Within DFT (r2SCAN), the (100) tetragonal PdCu8 surface (I4/mmm) (t_film = 7.6 Å) is found to have a density of states within about 0.2 eV of the Fermi level of 0.344 states/eV per atom.
Sodium incorporated on the niobium sublattice in hexagonal LiNbO2 (P63/mmc) (1 in every 8 substituted) was studied in r²SCAN+rVV10 (remark: doubtful: the moment doesn't fit the electron count, so bands are partly filled on this k-mesh), where its calculated gap between filled and empty levels equals 0.000 eV.
Within DFT (r2SCAN), orthorhombic ordered SrSn0.75Ge0.25 (Pmm2) is found to have a volume of 33 Å³/atom.
Zinc incorporated on the aluminum sublattice (next to 3 Al, 8 Ru and 3 Ti) in monoclinic Ti2Ru4PtAl3 (Cm) (1 in every 9 substituted) was studied in hybrid DFT (HSE06), where its density of states within about 0.4 eV of the Fermi level equals 0.301 states/eV per atom.
the (110) tetragonal MgSc3Pd2 surface (P4/mmm) (t_film = 7.1 Å) was studied in r²SCAN+D3(BJ)-ATM, where its surface energy equals 1.4 J/m2.
A neutral arsenic-on-aluminum antisite (site 4 of 6) in trigonal In2Al6P5As3 (P3m1) (64-atom supercell) was studied in GW (G0W0 from r²SCAN), where its calculated widest gap near the Fermi level equals 0.496 eV and its calculated gap between filled and empty levels equals 0.496 eV.
the (110) cubic RhZnSn surface (F-43m) (t_film = 4.3 Å) was studied in DFT (PBEsol), where its work function equals 4.5 eV.
Within SevenNet-l3i5 (machine-learned potential), a neutral Co vacancy (site 1 of 2) in MgCo6Zn6 (Immm) (26-atom cell, from the pure elements) is found to have a defect formation energy of 0.7 eV.